DFT results

| Crystal | Symmetry | Method | Computed minimum direct energy gap [eV] |
|---|---|---|---|
| ordered In0.75Ga0.25P0.75As0.25 | Cm, no. 8 | r2SCAN+D4 | 0.757 |
| PtNiO4 | P2/m | HSE06+D3(BJ) | 1.790 |
| IrCsSe2 | R3m, no. 160 | DFT-LDA | 1.054 |
| ZnCa3N2O | P4/mmm, no. 123 | HSE06 hybrid DFT | 2.144 |